w-AlN, Cd substituting for Al, in the q = -1 charge state by r2SCAN -> d(Cd–N) for the 3 closest N atoms 2.17 Å, radial force constant k_r between Cd and each of its 3 nearest N neighbours 7.9 eV/Å², distance between Cd and its 4th closest N neighbour 2.19 Å, spring constant along the line from cadmium to the 4th closest nitrogen atom 6.8 eV/Å²